| formula | space group | case | method | remark | electron effective mass m* [mₑ] |
|---|---|---|---|---|---|
| cesium lead cadmium bromide (Cs₂PbCdBr₆) | #123 | - | GGA-PBE | - | 0.31 |
| SnSiO₄ | #3 | on the lattice of TiSiO4 | AM05 | - | 0.51 |
| PbO (lead(II) oxide) | - | freestanding sheet | r²SCAN | - | 0.41 |
| CsTlCl₃ (cesium thallium trichloride) | #225 | - | rSCAN | - | 0.31 |
| barium titanium tin oxide (Ba₂TiSnO₆) | #123 | -0.8% biaxial strain in the (100) plane | r²SCAN | doubtful | 0.72 |
| rhombohedral aluminum fluoride | - | at 8 GPa | GGA-PBE | - | 0.54 |
| indium gallium aluminum oxide (InGa₂AlO₆) | #146 | - | GGA-PBEsol | - | 0.24 |
| Cs₆OI₄ | #167 | - | GGA-PBE | - | 0.36 |
| PbSiS4 | I-4 | at 1.5 GPa | rev-vdW-DF2 | - | 0.40 |
| Mo₂Se₃Te | #156 | - | PBE+D3(BJ) | - | 0.52 |
| La4Zr3O12 | R-3 | -1.6% biaxial strain in the (10-10) plane | GGA-PBE | - | 1.46 |
| GeZrO₄ | #166 | - | rSCAN | - | 0.62 |
| scandium yttrium aluminum nitride (ScYAlN₃) | #156 | - | GGA-PBE | - | 0.29 |
| MgMnTe2 | Cm | - | GGA-PBEsol | - | 1.25 |
| SiGe | R-3m | +1.5% biaxial strain in the (0001) plane | LAK | - | 0.11 |
| lithium silver hydride (LiAgH₂) | #31 | - | GGA-PBE | - | 0.58 |
| tetragonal strontium zirconate | #140 | - | GLLB-SC | - | 0.77 |
| Mg₄SnSiO₈ | #156 | - | GGA-PBEsol | - | 0.41 |
| strontium lead titanium oxide (SrPbTi₂O₆) | #99 | - | GGA-PBE | doubtful | 0.73 |
| cadmium scandium oxide (CdSc₂O₄) | #227 | - | WC | - | 0.35 |
| InAl3N4 | Pm | +4.5% biaxial strain in the (001) plane | GGA-PBEsol | - | 0.20 |
| Zr₂CoAuSn₂ intermetallic | #160 | - | GGA-PBE | - | 1.20 |
| WMo3Se2Te6 | Imm2 | +0.75% shear strain between [001] and [100] | GGA-PBE | - | 0.78 |
| YScIn2N4 | Cm | - | r²SCAN | - | 0.18 |